Calculated properties

r2SCAN gives Cu6S2Se (space group P41212, #92) a mass density of 6.38 g/cc, a formation energy ΔEcp relative to the most competing phases of 41 meV atom⁻¹ and an E_coh per atom of 3.69 eV/atom.

r2SCAN predicts that HLuO2 (space group P21/m, #11) has a mass density of 8.35 g/cc, a formation energy ΔEcp relative to the most competing phases of -19 meV atom⁻¹ and an E_coh per atom of 5.93 eV/atom.

r2SCAN gives CGe12Ni48Ta4 (space group Cmmm, #65) (spin-paired calculation) a mass density of 10.02 g/cc, an E_coh per atom of 4.98 eV/atom and a N(EF) of 0.366 per eV per atom.

r²SCAN+rVV10 predicts that BiInS3 (space group Pnma, #62) has a mass density of 6.11 g/cc, a formation energy ΔEcp relative to the most competing phases of 43 meV atom⁻¹ and an E_coh per atom of 3.46 eV/atom.

r2SCAN gives K2PdS12Si5 (space group I4/mcm, #140) a mass density of 2.13 g/cc, a formation energy ΔEcp relative to the most competing phases of -2 meV atom⁻¹ and an E_coh per atom of 4.14 eV/atom.

r²SCAN+rVV10 gives Nb12Sb7Te21 (space group R3m, #160) a mass density of 8.04 g/cc, a formation energy ΔEcp relative to the most competing phases of 11 meV atom⁻¹, an E_coh per atom of 4.32 eV/atom and a N(EF) of 0.16 per eV per atom.

r2SCAN predicts that BOTi3 (space group Pmn21, #31) has a mass density of 4.87 g/cc, a formation energy ΔEcp relative to the most competing phases of 37 meV atom⁻¹, an E_coh per atom of 6.13 eV/atom and a N(EF) of 0.33 per eV per atom.

r²SCAN+rVV10 gives CaTe (space group P63/mmc) a mass density of 4.31 g/cc and an E_coh per atom of 4.24 eV/atom. Measurements on CaTe (B1, Fm-3m) find a density of 4.33 g/cm³. Measurements on CaTe (Fm-3m) find a cohesive energy of 3.43 eV per atom (heats of formation).